Computed values

GGA-PBEsol gives Pca2₁ Hf0.5Zr0.5O2 (Hf16Zr16O64 SQS (one configuration), (111) film strained biaxially by +3%, collective polarization reversal with role reversal of polar and spacer layers) (remark: the same calculation in r2SCAN+rVV10 missed its lab check; another path to the same state is lower; real films switch at far lower fields) a forward-switching intrinsic Ec, from the steepest gradient of the energy–polarization path of 12.2 MV/cm and an intrinsic coercive field from the maximum slope of the switching path, backward of 12.0 MV/cm. DFT-LDA gives polar o-phase (Pca21) HfO2 containing uncompensated O vacancies at a site concentration of 3.12% (σ = 0, Hf32O62 cell, uniform +P → tetragonal → −P switching) (remark: the same calculation in r2SCAN+rVV10 missed its lab check; real films switch at far lower fields) a forward-switching intrinsic Ec, from the steepest gradient of the energy–polarization path of 19.0 MV/cm and an intrinsic coercive field from the maximum slope of the switching path, backward of 19.0 MV/cm. DFT-LDA predicts that polar orthorhombic (Pca21) Hf0.5Zr0.5O2 with Al on 12.5% of the cation sites and F on 6.25% of the anion sites (stress-free, single Hf14Zr14Al4O60F4 special quasirandom structure, collective polarization reversal through the Pbcm intermediate with oxygen crossing the cation planes) (remark: the same calculation in r2SCAN+rVV10 missed its lab check; a more distorted form of the stress-free polar phase is lower; real films switch at far lower fields) has a forward-switching intrinsic Ec, from the steepest gradient of the energy–polarization path of 18.9 MV/cm and an intrinsic coercive field from the maximum slope of the switching path, backward of 16.1 MV/cm. DFT-LDA predicts that polar o-phase (Pca21) HfO2 containing uncompensated O vacancies at a site concentration of 6.25% (σ = 0, Hf32O60 cell, uniform +P → tetragonal → −P switching) (remark: the same calculation in r2SCAN+rVV10 missed its lab check; real films switch at far lower fields) has a forward-switching intrinsic Ec, from the steepest gradient of the energy–polarization path of 18.0 MV/cm and an intrinsic coercive field from the maximum slope of the switching path, backward of 18.0 MV/cm.